Simulation summary

orthorhombic Ni$_5$Al$_3$ (Cmmm) by MS-PBEl (remark: doubtful: it includes the strain energy of another functional's geometry) -> formation energy from the elements -0.59 eV atom⁻¹
orthorhombic Ca$_8$Mg$_3$Zn$_3$ (Amm2) by DFT-r2SCAN -> formation energy from the elements -0.10 eV atom⁻¹
Ti6CrGa5 (Immm) by DFT-PBEsol -> formation energy from the elements -0.43 eV atom⁻¹
tetragonal Mn$_4$FePtNi$_4$ (P4mm) by DFT-r2SCAN -> formation energy from the elements -0.26 eV atom⁻¹
tetragonal Sc$_3$Co$_2$Zn (P4/mmm) by DFT-r2SCAN (remark: doubtful: it includes the strain energy of another functional's geometry) -> formation energy from the elements -0.31 eV atom⁻¹
orthorhombic K$_2$Ni$_3$Se$_4$ (Fddd) by vdW-DF2 (remark: doubtful: it includes the strain energy of another functional's geometry) -> formation energy from the elements -0.62 eV atom⁻¹
orthorhombic K$_2$PtI$_3$Br (Amm2) by MACE-MPA-0+D3(BJ) (machine-learned potential) -> formation energy from the elements -1.20 eV atom⁻¹
rhombohedral BaLa$_3$ (R-3m) by DFT-r2SCAN -> formation energy from the elements 0.10 eV atom⁻¹
Nb2ReWSe8 (Cm) by r²SCAN+D3(BJ) -> formation energy from the elements -0.79 eV atom⁻¹
monoclinic CoTeBr (C2/m), two-dimensional crystal, 1 layer by optPBE-vdW (remark: doubtful: it includes the strain energy of another functional's geometry) -> formation energy from the elements -0.32 eV atom⁻¹
monoclinic BaSr$_3$Ca$_4$Sn$_4$ (Pm) by DFT-HSE06 -> formation energy from the elements -0.75 eV atom⁻¹
trigonal Ti$_3$Se$_5$Te (P31m) by vdW-DF-cx (remark: doubtful: it includes the strain energy of another functional's geometry) -> formation energy from the elements -1.14 eV atom⁻¹
MoFePtNi (I-4m2) by DFT-r2SCAN (remark: doubtful) -> formation energy from the elements -0.12 eV atom⁻¹
MoSe2 (Pa-3) by DFT-HSE06 -> formation energy from the elements -0.35 eV atom⁻¹ [expt.: MoSe2 (P63/mmc): formation enthalpy = -234.4 kJ/mol (298 K, fluorine combustion calorimetry)]
orthorhombic MgZn$_2$CdO$_4$ (Pmmm) by MS-B86bl -> formation energy from the elements -1.40 eV atom⁻¹
tetragonal In$_3$Ga$_2$Sb$_5$ (I-4m2) by DFT-r2SCAN -> formation energy from the elements -0.22 eV atom⁻¹
Mo6Ag (Fmmm) by PET-OMAD-S (machine-learned potential) -> formation energy from the elements 0.13 eV atom⁻¹
monoclinic In$_4$Ga$_2$Sb$_5$P (C2) by rMS-RPBEl (remark: doubtful: it includes the strain energy of another functional's geometry) -> formation energy from the elements 0.05 eV atom⁻¹
orthorhombic NbVMo$_3$ (Cmcm) by PET-MAD-S 1.6 (machine-learned potential) -> formation energy from the elements -0.08 eV atom⁻¹
cubic Mn$_4$Ir$_3$PtSn$_4$ (P-43m) by DFT-PBEsol (remark: not the ground state) -> formation energy from the elements -0.06 eV atom⁻¹
Mg3Sn5O8 (Cmm2), sheet, 1 layer by rev-vdW-DF2 -> formation energy from the elements -1.74 eV atom⁻¹
monoclinic Sn$_2$GeS$_2$Se$_4$ (C2/m) by DFT (LDA) (remark: doubtful: it includes the strain energy of another functional's geometry) -> formation energy from the elements -0.30 eV atom⁻¹
Ta6RhSb (P-4m2) by DFT-HSE06 -> formation energy from the elements -0.29 eV atom⁻¹
orthorhombic BaInSb (Pnma) by DFT-HSE06 (remark: doubtful: it includes the strain energy of another functional's geometry) -> formation energy from the elements -0.85 eV atom⁻¹